Simulation summary

* tetragonal lanthanum zinc nickel germanide (LaZnNiGe₂) (I-4m2), (1 0 0) facet, film 6.2 angstroms in thickness: DFT-HSE06 work function Φ 4.01 eV